First-principles data

PBE+D4 gives P substituting for S (next to 3 Sb) in a sheet of Bi2Sb2S3Te3 (1 in 6) (remark: doubtful) a work function of 5.30 eV.
DFT-LDA gives monoclinic Pt₂GeSi(010) surface in P2₁/m (3.7 Å slab) a work function of 5.11 eV.
optB88-vdW gives the (001) surface of Pt2Ge3 in Pnma (9.3 Å film) a work function of 4.79 eV.
DFT (PBE) gives a sheet of Sn2SeSTe2 a work function of 5.18 eV.
DFT (PBE) gives the (10-10) surface of TiMoN2 in P-3m1 (4.9 Å film) a work function of 4.29 eV.
r2SCAN meta-GGA gives the (111) face of Al (aluminum) (7.0 Å slab) a work function of 3.92 eV. Experiment gives the (111) surface of Al (Fm-3m) a work function of 4.25 eV (single crystal, (111) face, clean surface).
DFT (PBEsol) gives alpha-tungsten disilicide(110) surface (4.6 Å slab) a work function of 4.46 eV. When WSi2 (I4/mmm) is measured, the work function is 4.62 eV.
DFT (PBEsol) predicts that L21 NbRu₂Al(110) surface (6.6 Å slab) has a work function of 4.62 eV.
DFT (PBEsol) predicts that tetragonal Ti₂AuCu(110) surface in P4mm (6.8 Å slab) has a work function of 4.46 eV.
DFT (PBE) predicts that the (100) surface of IrCo4 in C2/m (3.6 Å film) has a work function of 4.55 eV.
optB88-vdW gives CsCl-type ruthenium monosilicide(110) surface in Pm3̄m (12.3 Å slab) a work function of 5.31 eV.
DFT (PBEsol) predicts that beta1-trinickel silicide(111) surface (6.0 Å slab) has a work function of 5.03 eV.
DFT-LDA predicts that an isolated sheet of trigonal ZrTe₂ (zirconium ditelluride) in P3̄m1 (number of layers: 2) has a work function of 5.13 eV.
DFT (PBE) gives the (110) surface of ZrWTe8 in P422 (9.1 Å film) a work function of 3.98 eV.
DFT (PBEsol) gives orthorhombic IrAgSi₂(100) surface in Pmn2₁ (5.4 Å slab) a work function of 4.46 eV.
DFT (PBE) gives B1 zirconium nitride(110) surface (9.7 Å slab) a work function of 2.62 eV. In the lab, ZrN (Fm-3m) shows a work function of 3.9 eV.
DFT (PBEsol) predicts that orthorhombic ZrTiSi₄(010) surface in Amm2 (3.6 Å slab) has a work function of 4.35 eV.
revPBE predicts that rutile vanadium dioxide(001) surface (4.1 Å slab) has a work function of 4.09 eV. Experiment gives VO2 (P21/c) a work function of 4.81 eV.
DFT (PBEsol) predicts that a (001) film of AuGa (about 13 Å thick, with Sn for the outermost Ga) (remark: doubtful) has a work function of 4.38 eV.
DFT (PBE) gives trigonal Si₂CGe(112̄0) surface in P3m1 (5.1 Å slab) a work function of 4.84 eV.
r2SCAN meta-GGA gives orthorhombic PdNiSi(010) surface in Amm2 (16.9 Å slab) a work function of 4.90 eV.
DFT-LDA predicts that an isolated sheet of monoclinic ZrSnTe₄ in P2/m (1-layer slab) has a work function of 5.43 eV.
DFT-LDA gives a (101̄1) slab of Ti₂O (dititanium oxide) (thickness t ≈ 11 Å) a work function of 3.78 eV.
PBE+D3 gives a tin atom occupying an antimony lattice site (site 2 of 2) in a sheet of Sb₄S₃Te₃ (on 1 of 8 sublattice sites) (remark: doubtful) a work function of 5.08 eV.